First-principles data

At the PBE0 level, ordered Sn0.25Si0.75C (P3m1, no. 156) (biaxially strained by -1.5% in the (0001) plane) shows a calculated bandgap energy of 2.43 eV. According to LDA, strontium stannate (Imma, no. 74) has a calculated bandgap energy of 1.48 eV. Experimentally, SrSnO3 (Pnma) has a band gap of 4.16 eV. At the GW (G0W0 from PBE) level, 1T-SnSe2 (P-3m1) (+4.5% shear strain between [1-100] and [11-20]) shows a calculated bandgap energy of 0.61 eV. Measurements on SnSe2 (P-3m1) find a band gap of 1.03 eV (n-type). At the TPSS level, NaCl-type sodium iodide (biaxially strained by -0.5% in the (111) plane) shows a calculated bandgap energy of 3.90 eV. Experiment gives unstrained NaI (Fm-3m) a band gap of 5.8 eV. At the r²SCANh level, PbZrO3 (I4/m) shows a calculated bandgap energy of 3.51 eV. At the HSE06@PBE level, rock-salt cesium chloride (Fm-3m, no. 225) shows a calculated bandgap energy of 6.27 eV. As measured, CsCl (CsCl type, Pm-3m) has a band gap of 8.3 eV (mostly low-temperature values). At the vdW-DF-C09 level, ordered InSe0.125S0.125Te0.75 (Cmm2, no. 35) (remark: doubtful: the gap is so narrow that the bands may be crossed or inverted) shows a calculated bandgap energy of 0.07 eV. At the r²SCAN level, Pd2In3 (P-3m1, no. 164) shows a calculated bandgap energy of 0.00 eV.